Crystal	Space group	Case	Method	Electron affinity [eV]
Ag2HgGeSSe3	Cm, no. 8	(010) surface plane, 4.1 Å film	WC	3.7
PtSSe	-	2D sheet	LDA	4.7
orthorhombic TlO4Cl	-	(010) surface plane, 8.6 Å film	PBEsol	2.8
PbSnO3	C2/m	(100) surface, 12.6 Å film	HSE06	4.1
BaAlSnH	-	(11-20) slab, about 11 Å thick (on the ordered crystal's own axes), with F for the outermost H	HISS	3.3
Ca2NbN3	C2/c	(001) surface, 10.5 Å film	r2SCAN	1.7
MgAg2TiS4	I-4, no. 82	(100) surface plane, 11.3 Å film	PBEsol	4.9
Sn2Se3S	-	sheet	PBEsol	5.4
CsAuSe3	C2/c	(001) surface, 10.6 Å film	HISS+SOC	3.0
ZrSe2I2	C2/m	sheet, 2 layers	rVV10	4.7
Cs2SiH6	P-3m1, no. 164	(11-20) surface plane, 11.5 Å film	PBEsol+D3	1.6
ordered Cd0.5Zn0.5Se	R3m, no. 160	(11-20) surface plane, 10.3 Å film	r2SCAN	4.1
Cs2PbCl2Br2	I4/mmm, no. 139	(001) surface plane, 8.9 Å film	PBEsol	2.6
HgPtCl6	C2/m, no. 12	2D sheet, 2 layers	vdW-DF2	5.6
CdZrF6	Fm-3m, no. 225	(001) surface plane, 8.4 Å film	WC	4.2
ordered CdS0.2Te0.8	R3m, no. 160	(11-20) surface plane, 4.5 Å film	r2SCAN	3.3